Relaxed structures from a DFT study of these cases:
- an S vacancy with added F near the interface of h-BN on monolayer MoS2
- an S vacancy near the interface of h-BN on monolayer MoS2

They can include metastable forms and reference structures, such as a clean host or a free molecule. Learned potentials proposed many of the starting structures, and made any amorphous part.

A periodic cell (B126FMo26N126S52, charge +1), relaxed in r2SCAN+rVV10:
331
Lattice="11.4384 0 0 0 19.8119 0 0 0 16.3476" pbc="T T T"
S 1.414 0.042 1.476
S 9.775 0.804 1.478
S 6.689 1.582 1.487
S 3.617 2.335 1.494
S 0.535 3.092 1.479
S 8.89 3.859 1.499
S 5.817 4.621 1.507
S 2.751 5.383 1.491
S 11.082 6.151 1.491
S 8.009 6.906 1.509
S 4.941 7.667 1.506
S 1.859 8.43 1.502
S 10.209 9.193 1.506
S 7.133 9.949 1.508
S 4.058 10.707 1.505
S 0.975 11.471 1.506
S 9.333 12.23 1.507
S 6.255 12.986 1.504
S 3.173 13.744 1.5
S 0.093 14.51 1.504
S 8.457 15.268 1.501
S 5.375 16.027 1.492
S 2.289 16.784 1.484
S 10.655 17.558 1.494
S 7.579 18.312 1.481
S 4.506 19.094 1.478
Mo 8.004 0.29 3.018
Mo 4.934 1.062 3.041
Mo 1.852 1.819 3.037
Mo 10.216 2.581 3.038
Mo 0.978 4.88 3.024
Mo 3.614 15.527 3.046
Mo 0.532 16.293 3.05
Mo 8.898 17.053 3.048
Mo 5.816 17.816 3.035
Mo 2.743 18.571 3.014
Mo 11.095 19.345 3.035
Mo 7.136 3.349 3.054
Mo 4.057 4.104 3.053
Mo 9.331 5.631 3.056
Mo 6.254 6.395 3.063
Mo 3.178 7.157 3.054
Mo 0.095 7.92 3.054
Mo 8.452 8.681 3.063
Mo 5.376 9.441 3.063
Mo 2.297 10.203 3.06
Mo 10.653 10.965 3.062
Mo 7.574 11.723 3.063
Mo 4.495 12.484 3.059
Mo 1.416 13.246 3.059
Mo 9.774 14.007 3.06
Mo 6.694 14.767 3.054
S 1.44 0.016 4.559
S 9.744 0.793 4.56
S 6.698 1.559 4.593
S 3.61 2.322 4.603
S 0.543 3.117 4.564
S 8.9 3.846 4.609
S 5.814 4.611 4.613
S 2.73 5.373 4.599
S 11.1 6.135 4.6
S 8.014 6.899 4.616
S 4.933 7.662 4.616
S 1.857 8.423 4.61
S 10.215 9.187 4.615
S 7.133 9.949 4.619
S 4.056 10.71 4.616
S 0.978 11.472 4.616
S 9.334 12.233 4.617
S 6.253 12.994 4.614
S 3.175 13.757 4.611
S 0.096 14.521 4.612
S 8.454 15.28 4.609
S 5.372 16.043 4.599
S 2.298 16.809 4.592
S 10.656 17.573 4.604
S 7.573 18.332 4.589
S 4.491 19.087 4.584
F 0.091 1.299 6.36
B 0.081 1.279 7.827
N 6.344 7.408 7.943
B 6.616 8.823 7.927
B 4.163 9.293 7.933
N 7.978 9.293 7.946
N 5.526 9.765 7.9
N 3.074 10.236 7.942
B 8.25 10.708 7.932
B 5.798 11.181 7.897
B 3.347 11.651 7.921
N 7.16 11.652 7.902
B 0.896 12.122 7.946
N 4.709 12.124 7.902
N 2.258 12.594 7.928
B 9.883 12.594 7.94
B 7.432 13.067 7.928
N 11.245 13.065 7.939
B 4.981 13.539 7.937
N 8.794 13.538 7.939
B 2.531 14.01 7.949
N 5.527 3.163 8.028
B 5.799 4.579 7.998
B 3.349 5.051 8.032
N 7.16 5.051 8.002
N 4.71 5.522 7.979
N 2.258 5.993 8.041
B 7.434 6.466 7.986
B 4.981 6.937 7.956
N 8.795 6.938 8.019
B 2.529 7.407 8.011
B 0.08 7.878 8.047
N 3.891 7.879 7.962
N 1.441 8.35 8.027
B 9.067 8.351 7.999
N 10.429 8.822 8.028
B 1.712 9.764 7.985
B 10.701 10.236 7.989
N 0.624 10.707 7.98
N 9.612 11.179 7.951
N 6.343 14.011 7.95
B 0.08 14.48 7.957
N 3.893 14.483 7.965
N 1.442 14.952 7.966
B 9.065 14.952 7.978
B 6.614 15.425 8.004
N 10.427 15.423 7.982
B 4.165 15.898 8.014
N 7.975 15.895 8.018
B 1.714 16.366 8.025
N 5.526 16.369 8.04
N 3.076 16.841 8.037
B 4.985 0.332 8.089
N 8.797 0.331 8.113
N 6.346 0.802 8.074
N 3.901 1.275 8.114
B 9.072 1.755 8.146
B 6.617 2.219 8.062
B 4.167 2.691 8.074
N 7.972 2.693 8.094
B 1.718 3.157 8.142
N 3.081 3.638 8.087
B 10.695 3.63 8.149
N 0.625 4.106 8.11
B 8.249 4.108 8.068
N 9.608 4.584 8.108
B 0.895 5.516 8.074
B 9.884 5.995 8.068
N 11.246 6.465 8.073
B 10.7 16.837 8.052
N 0.625 17.304 8.078
B 8.249 17.309 8.065
B 5.799 17.784 8.068
N 9.608 17.776 8.097
B 3.345 18.259 8.077
N 7.161 18.255 8.075
B 0.888 18.725 8.131
N 4.71 18.727 8.084
N 2.258 19.2 8.113
B 9.892 19.194 8.138
B 7.439 19.672 8.085
B 2.531 0.812 8.155
N 1.463 1.754 8.205
N 10.412 2.233 8.201
N 11.242 19.649 8.177
B 6.387 7.337 11.25
B 3.936 7.809 11.245
B 1.485 8.281 11.245
N 9.11 8.28 11.245
N 6.659 8.751 11.237
B 10.472 8.752 11.244
N 4.208 9.223 11.232
B 8.021 9.224 11.237
N 1.757 9.696 11.234
B 5.57 9.696 11.231
B 3.119 10.168 11.231
N 10.745 10.167 11.236
B 0.668 10.639 11.235
N 8.293 10.638 11.231
N 5.842 11.11 11.226
B 9.655 11.111 11.234
N 3.391 11.582 11.229
B 7.204 11.582 11.229
N 0.94 12.054 11.235
B 4.753 12.054 11.229
B 2.302 12.526 11.236
N 9.927 12.525 11.237
N 7.476 12.997 11.232
B 11.289 12.998 11.242
N 5.025 13.469 11.232
B 8.838 13.469 11.241
N 2.574 13.94 11.244
B 6.387 13.941 11.237
B 3.936 14.412 11.244
N 6.659 15.355 11.249
N 5.025 0.26 11.309
B 8.839 0.259 11.321
N 2.574 0.732 11.33
B 6.386 0.731 11.31
N 0.123 1.203 11.341
B 3.934 1.202 11.318
B 1.483 1.674 11.324
N 9.11 1.675 11.328
N 6.659 2.147 11.311
B 10.473 2.145 11.32
N 4.208 2.619 11.31
B 8.021 2.617 11.313
N 1.757 3.091 11.321
B 5.57 3.09 11.303
B 3.118 3.562 11.306
N 10.745 3.563 11.315
B 0.668 4.034 11.307
N 8.293 4.034 11.299
N 5.842 4.505 11.286
B 9.656 4.506 11.297
N 3.391 4.978 11.284
B 7.204 4.977 11.282
N 0.94 5.45 11.285
B 4.752 5.449 11.274
B 2.302 5.922 11.274
N 9.927 5.921 11.278
N 7.476 6.392 11.262
B 11.29 6.394 11.271
N 5.025 6.864 11.253
B 8.839 6.865 11.262
N 2.575 7.337 11.252
N 0.123 7.809 11.25
N 0.123 14.412 11.256
B 1.484 14.884 11.261
N 9.11 14.884 11.254
B 10.472 15.356 11.268
N 4.208 15.827 11.258
B 8.021 15.827 11.262
N 1.757 16.298 11.282
B 5.569 16.298 11.261
B 3.118 16.77 11.281
N 10.744 16.77 11.293
B 0.668 17.242 11.301
N 8.293 17.242 11.284
N 5.842 17.713 11.278
B 9.655 17.714 11.302
N 3.391 18.185 11.3
B 7.204 18.185 11.29
N 0.94 18.657 11.325
B 4.752 18.656 11.296
B 2.301 19.128 11.32
N 9.927 19.128 11.325
N 7.476 19.6 11.307
B 11.289 19.6 11.325
N 11.276 6.412 14.449
B 0.109 7.826 14.441
N 1.47 8.298 14.445
N 5.556 16.318 14.445
B 5.011 0.278 14.513
N 6.372 0.75 14.519
N 0.654 4.054 14.534
N 9.642 4.526 14.533
B 3.376 4.997 14.536
B 0.926 5.469 14.486
N 2.288 5.941 14.488
B 9.915 5.94 14.489
B 7.464 6.412 14.537
B 5.011 6.884 14.541
N 8.825 6.883 14.495
B 2.559 7.356 14.479
N 6.373 7.355 14.549
N 3.921 7.827 14.514
B 9.097 8.298 14.488
B 6.646 8.77 14.547
N 10.458 8.769 14.453
B 4.193 9.242 14.531
N 8.008 9.241 14.526
B 1.742 9.713 14.479
N 3.104 10.185 14.517
B 10.73 10.184 14.482
N 0.653 10.656 14.485
B 8.28 10.656 14.534
N 9.641 11.127 14.517
B 3.377 11.6 14.535
B 0.926 12.071 14.523
N 2.288 12.543 14.535
B 9.913 12.543 14.534
B 7.462 13.016 14.534
N 11.275 13.015 14.542
B 5.012 13.488 14.521
N 8.824 13.488 14.534
B 2.561 13.959 14.531
N 6.373 13.96 14.508
B 0.109 14.43 14.549
N 3.923 14.431 14.508
N 1.471 14.902 14.544
B 9.095 14.903 14.522
B 6.645 15.375 14.473
N 10.457 15.374 14.546
B 4.195 15.846 14.479
N 8.007 15.847 14.483
B 1.744 16.317 14.537
N 3.106 16.789 14.498
B 8.278 17.261 14.489
B 5.828 17.732 14.452
N 9.64 17.733 14.534
B 3.378 18.203 14.504
N 7.189 18.204 14.463
N 4.739 18.675 14.473
B 7.461 19.618 14.508
N 8.822 0.279 14.553
B 2.561 0.75 14.57
B 0.109 1.223 14.598
N 3.922 1.222 14.554
N 1.472 1.695 14.598
B 9.096 1.694 14.574
B 6.645 2.165 14.559
N 10.458 2.167 14.591
B 4.194 2.637 14.568
N 8.007 2.638 14.573
B 1.743 3.111 14.566
N 5.556 3.109 14.575
N 3.105 3.582 14.563
B 10.731 3.582 14.553
B 8.28 4.053 14.559
B 5.828 4.525 14.569
N 7.191 4.997 14.561
N 4.739 5.469 14.553
N 5.556 9.713 14.56
B 5.828 11.129 14.558
N 7.191 11.6 14.557
N 4.739 12.072 14.551
B 10.73 16.789 14.55
N 0.654 17.26 14.564
B 0.927 18.675 14.573
N 2.289 19.146 14.555
B 9.912 19.147 14.562
N 11.275 19.619 14.597

A periodic cell (B126FMo26N126S52, charge +1), relaxed in r2SCAN+rVV10:
331
Lattice="11.4384 0 0 0 19.8119 0 0 0 16.3476" pbc="T T T"
S 1.858 0.35 1.493
S 10.215 1.107 1.478
S 7.131 1.874 1.498
S 4.058 2.636 1.506
S 0.992 3.398 1.489
S 9.323 4.166 1.489
S 6.25 4.921 1.507
S 3.182 5.682 1.504
S 0.1 6.445 1.5
S 8.45 7.208 1.504
S 5.374 7.964 1.506
S 2.299 8.722 1.504
S 10.655 9.486 1.505
S 7.574 10.245 1.506
S 4.496 11.001 1.502
S 1.414 11.759 1.499
S 9.773 12.525 1.503
S 6.698 13.284 1.5
S 3.616 14.042 1.491
S 0.53 14.799 1.483
S 8.896 15.573 1.493
S 5.82 16.327 1.479
S 2.747 17.109 1.477
S 11.093 17.869 1.475
S 8.016 18.631 1.476
S 4.93 19.409 1.486
Mo 8.457 0.596 3.037
Mo 10.658 2.896 3.022
Mo 1.854 13.542 3.045
Mo 10.212 14.308 3.049
Mo 7.139 15.068 3.047
Mo 4.056 15.831 3.034
Mo 0.984 16.587 3.014
Mo 9.335 17.361 3.034
Mo 6.245 18.117 3.016
Mo 3.175 18.889 3.04
Mo 0.093 19.646 3.036
Mo 5.377 1.364 3.053
Mo 2.298 2.119 3.052
Mo 7.572 3.646 3.054
Mo 4.495 4.41 3.062
Mo 1.419 5.172 3.053
Mo 9.774 5.935 3.052
Mo 6.694 6.696 3.062
Mo 3.617 7.456 3.061
Mo 0.538 8.218 3.058
Mo 8.894 8.98 3.061
Mo 5.815 9.739 3.061
Mo 2.736 10.499 3.058
Mo 11.095 11.261 3.058
Mo 8.015 12.023 3.059
Mo 4.935 12.782 3.053
S 1.851 0.337 4.601
S 10.223 1.133 4.562
S 7.141 1.861 4.608
S 4.055 2.627 4.612
S 0.971 3.388 4.598
S 9.341 4.149 4.598
S 6.255 4.915 4.615
S 3.174 5.677 4.615
S 0.098 6.438 4.608
S 8.456 7.202 4.614
S 5.374 7.964 4.617
S 2.297 8.725 4.614
S 10.657 9.487 4.614
S 7.575 10.248 4.616
S 4.494 11.009 4.612
S 1.416 11.772 4.609
S 9.775 12.536 4.611
S 6.695 13.295 4.608
S 3.614 14.058 4.598
S 0.539 14.824 4.591
S 8.897 15.588 4.603
S 5.814 16.347 4.587
S 2.732 17.102 4.583
S 11.118 17.844 4.559
S 7.984 18.62 4.559
S 4.939 19.386 4.592
F 9.764 19.132 6.359
B 9.747 19.116 7.826
N 4.57 5.434 7.943
B 4.842 6.849 7.926
B 2.389 7.319 7.93
N 6.204 7.319 7.947
N 3.752 7.791 7.898
N 1.3 8.262 7.939
B 6.476 8.734 7.932
B 4.024 9.207 7.896
B 1.573 9.677 7.919
N 5.386 9.678 7.902
B 10.56 10.148 7.945
N 2.935 10.15 7.899
N 0.484 10.62 7.926
B 8.109 10.62 7.939
B 5.658 11.093 7.927
N 9.471 11.091 7.938
B 3.207 11.566 7.935
N 7.019 11.564 7.937
B 0.757 12.036 7.948
N 4.569 12.037 7.948
N 3.753 1.189 8.028
B 4.025 2.605 7.997
B 1.574 3.077 8.03
N 5.386 3.077 8.001
N 2.936 3.549 7.977
N 0.484 4.019 8.038
B 5.66 4.492 7.985
B 3.207 4.963 7.954
N 7.021 4.964 8.019
B 0.755 5.433 8.008
N 2.117 5.905 7.959
B 9.744 5.904 8.045
B 7.293 6.378 7.999
N 11.105 6.377 8.024
N 8.655 6.848 8.028
B 11.377 7.79 7.983
B 8.927 8.262 7.989
N 10.288 8.733 7.979
N 7.838 9.205 7.951
N 2.119 12.509 7.964
B 9.744 12.506 7.956
B 7.291 12.979 7.976
N 11.106 12.978 7.966
N 8.653 13.449 7.981
B 4.84 13.451 8.001
B 2.39 13.924 8.013
N 6.201 13.921 8.015
N 3.752 14.395 8.039
B 11.378 14.392 8.026
N 1.302 14.867 8.038
B 4.843 0.245 8.06
B 2.392 0.717 8.074
N 6.198 0.719 8.091
B 11.383 1.184 8.142
N 1.307 1.665 8.086
B 8.921 1.656 8.145
B 6.475 2.134 8.065
N 10.289 2.132 8.107
N 7.834 2.61 8.104
B 10.559 3.542 8.071
B 8.11 4.021 8.066
N 9.472 4.491 8.071
B 8.926 14.863 8.051
B 6.475 15.335 8.063
N 10.289 15.33 8.079
B 4.025 15.81 8.067
N 7.834 15.802 8.095
B 1.57 16.285 8.078
N 5.386 16.281 8.073
N 2.936 16.753 8.085
B 10.552 16.751 8.133
N 0.484 17.226 8.116
B 8.118 17.22 8.136
B 5.665 17.698 8.083
B 3.211 18.17 8.089
N 7.023 18.169 8.11
N 4.572 18.64 8.073
N 2.127 19.113 8.115
B 7.299 19.593 8.142
N 8.639 0.259 8.195
N 9.468 17.675 8.178
B 0.757 18.65 8.157
N 11.128 19.592 8.207
B 4.613 5.363 11.248
B 2.162 5.835 11.244
N 9.788 5.834 11.249
N 7.336 6.306 11.244
B 11.149 6.307 11.243
N 4.885 6.777 11.236
B 8.698 6.778 11.242
N 2.434 7.249 11.231
B 6.247 7.25 11.236
B 3.796 7.721 11.23
N 11.422 7.721 11.232
B 1.345 8.193 11.23
N 8.97 8.193 11.234
N 6.519 8.664 11.229
B 10.332 8.665 11.233
N 4.068 9.136 11.225
B 7.881 9.137 11.233
N 1.617 9.608 11.227
B 5.43 9.608 11.228
B 2.979 10.08 11.227
N 10.604 10.08 11.234
B 0.528 10.552 11.234
N 8.153 10.551 11.235
N 5.702 11.023 11.231
B 9.515 11.024 11.241
N 3.251 11.494 11.231
B 7.064 11.495 11.239
N 0.8 11.966 11.243
B 4.613 11.966 11.236
B 2.162 12.438 11.243
N 4.885 13.381 11.248
N 4.885 0.173 11.309
B 8.699 0.171 11.318
N 2.434 0.645 11.31
B 6.247 0.643 11.311
B 3.796 1.115 11.302
N 11.422 1.117 11.32
B 1.344 1.588 11.305
N 8.971 1.588 11.313
N 6.519 2.059 11.296
B 10.332 2.06 11.305
N 4.068 2.531 11.284
B 7.883 2.531 11.295
N 1.617 3.004 11.283
B 5.43 3.003 11.28
B 2.978 3.475 11.273
N 10.605 3.476 11.283
B 0.528 3.948 11.272
N 8.153 3.947 11.276
N 5.702 4.418 11.26
B 9.516 4.419 11.269
N 3.251 4.89 11.251
B 7.064 4.891 11.26
N 0.801 5.362 11.25
N 9.787 12.438 11.255
N 7.336 12.909 11.253
B 11.149 12.91 11.26
B 8.698 13.382 11.268
N 2.434 13.853 11.257
B 6.247 13.853 11.261
B 3.795 14.324 11.26
N 11.421 14.324 11.281
B 1.344 14.796 11.28
N 8.97 14.796 11.293
N 6.519 15.268 11.283
B 10.332 15.268 11.301
N 4.068 15.739 11.277
B 7.881 15.74 11.301
N 1.617 16.211 11.299
B 5.429 16.21 11.29
B 2.978 16.682 11.296
N 10.604 16.682 11.325
B 0.527 17.154 11.319
N 8.153 17.154 11.324
N 5.702 17.626 11.306
B 9.515 17.626 11.324
N 3.251 18.098 11.308
B 7.065 18.097 11.32
N 0.8 18.569 11.33
B 4.612 18.569 11.309
B 2.16 19.04 11.317
N 9.787 19.041 11.34
N 7.336 19.513 11.326
B 11.148 19.512 11.323
N 9.501 4.438 14.448
B 9.773 5.853 14.44
N 11.134 6.325 14.445
N 8.683 6.796 14.449
N 3.782 14.345 14.445
N 10.318 2.081 14.534
N 7.867 2.552 14.531
B 1.602 3.024 14.537
B 10.59 3.496 14.486
N 0.513 3.967 14.489
B 8.14 3.967 14.486
B 5.689 4.439 14.534
B 3.236 4.911 14.541
N 7.051 4.909 14.491
B 0.785 5.382 14.479
N 4.599 5.381 14.546
N 2.146 5.854 14.515
B 7.323 6.324 14.484
B 4.871 6.797 14.544
B 2.419 7.268 14.53
N 6.233 7.267 14.523
B 11.406 7.739 14.478
N 1.329 8.211 14.516
B 8.956 8.211 14.479
B 6.505 8.683 14.531
N 10.317 8.682 14.483
N 7.867 9.154 14.514
B 1.602 9.627 14.535
B 10.589 10.098 14.521
N 0.513 10.57 14.534
B 8.139 10.57 14.532
B 5.688 11.043 14.533
N 9.5 11.041 14.54
B 3.237 11.515 14.521
N 7.049 11.514 14.534
B 0.786 11.986 14.53
N 4.599 11.987 14.508
N 2.148 12.458 14.506
B 9.773 12.457 14.548
B 7.321 12.93 14.522
N 11.135 12.929 14.543
B 4.871 13.402 14.474
N 8.683 13.401 14.547
B 2.421 13.873 14.477
N 6.232 13.873 14.484
B 11.408 14.344 14.535
N 1.331 14.815 14.495
B 6.504 15.288 14.489
B 4.054 15.759 14.451
N 7.865 15.759 14.535
B 1.603 16.23 14.502
N 5.415 16.231 14.463
N 2.964 16.702 14.47
B 5.687 17.645 14.508
B 3.236 18.116 14.51
N 4.598 18.589 14.518
B 4.87 0.192 14.558
N 8.683 0.194 14.59
B 2.419 0.664 14.566
N 6.232 0.664 14.572
N 3.781 1.136 14.574
B 11.407 1.137 14.566
N 1.33 1.609 14.562
B 8.957 1.609 14.552
B 6.506 2.08 14.557
B 4.054 2.552 14.568
N 5.416 3.023 14.559
N 2.964 3.495 14.553
N 3.781 7.74 14.559
B 4.054 9.155 14.557
N 5.416 9.627 14.555
N 2.964 10.099 14.55
B 8.955 14.816 14.55
N 10.318 15.287 14.563
B 10.59 16.702 14.572
N 0.514 17.173 14.552
B 8.138 17.174 14.562
N 9.5 17.645 14.597
N 7.048 18.117 14.554
B 0.786 18.588 14.567
N 2.148 19.06 14.551
B 9.773 19.061 14.597
B 7.321 19.533 14.574
N 11.135 19.533 14.596

A periodic cell (B126FMo26N126S52, charge +1), relaxed in r2SCAN+rVV10:
331
Lattice="11.4384 0 0 0 19.8119 0 0 0 16.3476" pbc="T T T"
S 5.262 0.347 1.485
S 2.202 1.117 1.487
S 10.557 1.88 1.465
S 7.462 2.65 1.467
S 4.383 3.417 1.489
S 1.322 4.179 1.489
S 9.67 4.946 1.483
S 6.58 5.707 1.496
S 3.507 6.462 1.508
S 0.43 7.224 1.511
S 8.785 7.986 1.513
S 5.705 8.743 1.518
S 2.625 9.503 1.522
S 10.983 10.265 1.524
S 7.906 11.023 1.524
S 4.827 11.784 1.526
S 1.745 12.545 1.527
S 10.104 13.302 1.524
S 7.027 14.06 1.522
S 3.947 14.824 1.523
S 0.869 15.582 1.518
S 9.226 16.333 1.505
S 6.143 17.098 1.503
S 3.07 17.868 1.508
S 11.435 18.623 1.488
S 8.346 19.389 1.474
Mo 0.437 0.607 3.023
Mo 8.789 1.371 3.017
Mo 5.704 2.136 3.025
Mo 2.631 2.898 3.044
Mo 10.993 3.661 3.023
Mo 7.905 4.424 3.027
Mo 9.665 18.125 3.035
Mo 6.588 18.889 3.033
Mo 3.51 19.658 3.047
Mo 4.826 5.185 3.053
Mo 1.749 5.945 3.058
Mo 10.106 6.707 3.056
Mo 7.025 7.468 3.064
Mo 3.946 8.23 3.072
Mo 0.865 8.992 3.075
Mo 9.225 9.753 3.077
Mo 6.147 10.514 3.079
Mo 3.066 11.276 3.082
Mo 11.424 12.039 3.082
Mo 8.346 12.799 3.081
Mo 5.268 13.561 3.08
Mo 2.187 14.323 3.08
Mo 10.546 15.082 3.072
Mo 7.467 15.844 3.066
Mo 4.388 16.607 3.067
Mo 1.308 17.369 3.059
S 10.565 1.883 4.549
S 5.276 0.359 4.591
S 2.185 1.117 4.594
S 7.459 2.649 4.554
S 4.393 3.398 4.597
S 1.304 4.159 4.598
S 9.666 4.914 4.591
S 6.591 5.679 4.605
S 3.507 6.443 4.617
S 0.424 7.205 4.618
S 8.787 7.966 4.62
S 5.709 8.729 4.627
S 2.625 9.493 4.631
S 10.982 10.257 4.633
S 7.907 11.02 4.634
S 4.829 11.783 4.636
S 1.745 12.548 4.637
S 10.105 13.312 4.634
S 7.03 14.075 4.632
S 3.95 14.838 4.631
S 0.865 15.602 4.626
S 9.227 16.365 4.616
S 6.152 17.128 4.614
S 3.068 17.888 4.612
S 11.421 18.652 4.595
S 8.346 19.396 4.564
F 8.823 1.423 6.445
B 8.821 1.412 7.899
N 10.184 8.483 7.947
N 7.732 8.956 7.949
N 9.367 10.841 7.946
B 9.639 12.256 7.95
N 8.548 13.199 7.939
B 2.289 0.467 8.04
N 3.651 0.937 8.027
B 3.921 2.354 8.037
N 2.83 3.297 8.001
B 3.103 4.713 7.972
B 0.652 5.184 8.004
N 4.464 5.185 7.973
B 9.636 5.646 8.026
N 2.014 5.656 7.952
B 7.187 6.128 8.009
N 11 6.124 7.986
B 4.737 6.601 7.965
N 8.549 6.596 7.986
B 2.286 7.071 7.958
N 6.098 7.072 7.965
N 3.648 7.544 7.965
B 11.272 7.54 7.962
N 1.196 8.013 7.969
B 8.822 8.011 7.953
B 6.37 8.486 7.967
B 3.919 8.959 8.001
B 1.469 9.428 8.002
N 5.28 9.43 7.998
N 2.83 9.9 8.032
B 10.457 9.898 7.96
N 0.38 10.37 7.998
B 8.004 10.371 7.953
B 5.552 10.844 8.009
B 3.102 11.314 8.047
N 6.914 11.314 7.975
B 0.652 11.785 8.007
N 4.463 11.786 8.044
N 2.012 12.257 8.043
B 7.186 12.728 7.965
N 11.001 12.727 7.97
B 4.734 13.2 8.018
B 2.284 13.671 8.019
N 6.096 13.671 7.984
N 3.645 14.143 8.014
B 11.273 14.143 7.971
N 1.195 14.615 7.989
B 8.821 14.614 7.954
B 6.368 15.085 7.979
N 10.183 15.085 7.959
B 3.917 15.557 7.988
N 7.731 15.557 7.973
B 1.467 16.032 7.982
N 5.278 16.028 7.985
N 2.829 16.503 7.976
B 10.454 16.5 8.012
N 0.377 16.976 7.997
B 5.553 17.443 8.024
B 3.102 17.919 7.988
B 0.646 18.395 8.041
N 4.465 18.39 8.004
N 2.012 18.863 8.011
B 4.745 19.807 8.048
N 6.101 0.465 8.134
N 1.204 1.409 8.101
B 1.47 2.825 8.061
N 5.276 2.827 8.094
N 0.384 3.772 8.085
B 5.552 4.242 8.053
N 9.366 4.238 8.121
N 6.912 4.717 8.09
B 8.003 16.971 8.053
N 9.366 17.438 8.088
N 6.912 17.91 8.094
N 10.999 19.335 8.133
B 11.274 0.947 8.18
B 6.376 1.89 8.179
B 10.46 3.292 8.168
B 7.998 3.764 8.172
B 9.629 18.859 8.169
B 7.195 19.326 8.171
N 10.207 1.889 8.267
N 7.714 2.369 8.271
N 8.545 19.78 8.253
N 3.969 8.887 11.245
N 1.518 9.359 11.246
B 5.331 9.36 11.246
B 2.879 9.831 11.245
N 10.505 9.831 11.249
B 0.428 10.303 11.249
N 8.054 10.303 11.248
N 5.603 10.774 11.244
N 3.152 11.246 11.245
B 6.965 11.246 11.248
B 4.513 11.718 11.247
N 2.334 0.395 11.31
B 6.148 0.394 11.318
B 3.696 0.866 11.31
N 11.322 0.867 11.316
B 1.244 1.337 11.31
N 8.871 1.339 11.32
N 6.419 1.81 11.318
B 10.231 1.809 11.304
N 3.968 2.282 11.306
B 7.783 2.28 11.303
N 1.517 2.754 11.3
B 5.331 2.752 11.306
B 2.879 3.225 11.296
N 10.505 3.227 11.306
B 0.427 3.698 11.296
N 8.054 3.699 11.303
N 5.603 4.169 11.292
B 9.416 4.17 11.297
N 3.152 4.641 11.281
B 6.966 4.641 11.291
N 0.701 5.114 11.28
B 4.514 5.113 11.278
B 2.062 5.585 11.272
N 9.688 5.586 11.284
N 7.237 6.057 11.278
B 11.05 6.058 11.275
N 4.786 6.528 11.261
B 8.599 6.529 11.274
N 2.335 7 11.256
B 6.148 7.001 11.263
B 3.697 7.473 11.253
N 11.322 7.472 11.26
B 1.245 7.945 11.253
N 8.871 7.944 11.258
N 6.42 8.415 11.251
B 10.233 8.417 11.256
B 7.782 8.888 11.252
B 9.416 10.775 11.25
N 0.7 11.718 11.251
B 2.062 12.19 11.252
N 9.688 12.189 11.254
N 7.237 12.661 11.254
B 11.05 12.661 11.258
N 4.786 13.133 11.254
B 8.599 13.133 11.261
N 2.335 13.605 11.258
B 6.148 13.605 11.26
B 3.696 14.076 11.261
N 11.322 14.076 11.267
B 1.245 14.548 11.268
N 8.871 14.548 11.274
N 6.42 15.02 11.273
B 10.233 15.02 11.279
N 3.969 15.491 11.272
B 7.782 15.492 11.284
N 1.518 15.963 11.28
B 5.33 15.963 11.281
B 2.879 16.434 11.282
N 10.505 16.434 11.295
B 0.428 16.906 11.294
N 8.054 16.906 11.302
N 5.602 17.378 11.298
B 9.416 17.378 11.306
N 3.152 17.849 11.294
B 6.965 17.85 11.308
N 0.701 18.32 11.306
B 4.513 18.32 11.303
B 2.062 18.792 11.304
N 9.688 18.792 11.319
N 7.236 19.264 11.32
B 11.049 19.264 11.314
N 4.785 19.736 11.313
B 8.599 19.736 11.312
B 3.14 11.272 14.448
N 6.138 0.422 14.52
B 11.31 0.894 14.495
N 1.233 1.366 14.533
B 8.86 1.365 14.457
B 6.41 1.837 14.51
N 10.221 1.838 14.46
N 7.771 2.309 14.467
B 10.493 3.252 14.492
N 0.415 3.724 14.533
B 8.043 3.723 14.498
N 9.404 4.195 14.499
N 6.954 4.667 14.539
B 9.676 5.61 14.537
B 2.324 7.027 14.546
N 3.686 7.499 14.532
B 11.311 7.498 14.548
N 1.235 7.97 14.527
B 6.408 8.443 14.528
B 3.957 8.915 14.487
N 7.77 8.914 14.546
B 1.508 9.385 14.491
N 5.319 9.386 14.486
N 2.869 9.857 14.455
B 10.495 9.857 14.538
N 0.418 10.328 14.502
B 8.042 10.329 14.54
B 5.591 10.801 14.48
N 6.952 11.272 14.517
B 0.69 11.743 14.499
N 4.502 11.744 14.451
N 2.051 12.214 14.462
B 7.224 12.687 14.541
N 11.039 12.686 14.543
B 4.774 13.158 14.488
B 2.323 13.629 14.496
N 6.135 13.63 14.529
N 3.685 14.101 14.498
N 1.234 14.572 14.539
B 3.957 15.516 14.543
N 6.954 17.876 14.547
B 0.688 18.348 14.549
B 9.677 18.82 14.505
B 7.227 19.291 14.509
N 11.038 19.292 14.505
N 8.588 19.763 14.471
B 2.323 0.423 14.56
N 3.686 0.894 14.57
B 3.958 2.309 14.572
B 1.505 2.781 14.551
N 5.32 2.78 14.553
N 2.867 3.252 14.587
B 5.592 4.195 14.56
B 3.14 4.668 14.586
B 0.689 5.139 14.556
N 4.503 5.14 14.584
N 2.051 5.612 14.578
B 7.225 6.083 14.55
N 11.038 6.082 14.553
B 4.774 6.556 14.557
N 8.587 6.554 14.553
N 6.136 7.027 14.551
B 8.859 7.97 14.556
N 10.222 8.441 14.553
N 9.405 10.8 14.552
B 9.677 12.215 14.56
N 8.587 13.158 14.579
B 11.311 14.101 14.558
B 8.86 14.573 14.588
B 6.408 15.044 14.561
N 10.222 15.045 14.59
N 7.77 15.517 14.587
B 1.506 15.988 14.559
N 5.319 15.988 14.562
N 2.868 16.46 14.564
B 10.494 16.461 14.572
N 0.417 16.933 14.568
B 8.043 16.933 14.563
B 5.592 17.404 14.564
N 9.405 17.405 14.554
B 3.14 17.875 14.575
N 4.503 18.347 14.573
N 2.05 18.82 14.569
B 4.776 19.762 14.557
